| Compound | System | Functional | Remark | Vibrational frequency in the harmonic approximation [cm⁻¹] | Harmonic wavenumber with deuterium substituted for hydrogen [cm⁻¹] |
|---|---|---|---|---|---|
| a-SiO2 surface at a coverage of 4.1 OH/nm² | band of the O-H stretch of hydrogen-bonded OH bonded to Si (the highest in wavenumber of 3 such; one mode per cell) at the reacting site after the step O-H* + SiMe3(NEt2) → O-SiMe2(NEt2)* + CH4, simulation cell of 1.5 nm² | r²SCAN+rVV10 | such values missed their lab check in r2SCAN+rVV10; one small patch, and a learned potential made the glass; the product may have lower forms | 3471 | 2528 |